DFT results

3C-carborundum (110), 15.4 Å film, hydrogen-capped / GGA-PBEsol / electron affinity (EA) 3.50 eV
ZnHg2Be [P2_1] / GGA-PBEsol / a 4.705 Å / unit-cell edge length b 4.807 Å / c lattice constant 6.348 Å / mass per unit volume 11.18 g cm⁻³ / mean NN distance 2.425 Å / interaxial angle β in the conventional cell 100.3 °
In3AsSb2 [Imm2] / GGA-PBE / cell volume per atom 34.1 Å³ per atom
Ni2GeSi (100) [Pmn2_1], 8.4 Å film / GGA-PBE / WF 4.80 eV
γ-gallium monoselenide, under +2% of biaxial strain in the (0001) plane / PBE+D3(BJ) / a 3.855 Å / c lattice constant 23.45 Å; vs experimental value: unstrained GaSe (γ (3R), R3m): a = 3.755, c = 23.91 Å
hcp nickel (10-10) [P6_3/mmc], 4.3 Å film / DFT-LDA / total magnetic moment per atom 0.74 Bohr magnetons per atom
Cu2Sb-type manganese aluminum germanide (100), 9.6 Å film / DFT-LDA / WF 4.57 eV
Ta3SeS5, two-dimensional crystal / GGA-PBE / mean NN distance 2.494 Å / vertical distance between the top and bottom atoms 3.307 Å / a 5.820 Å / average distance from S to its 3 nearest neighbors 2.480 Å / average distance from Se to its 3 nearest neighbors 2.623 Å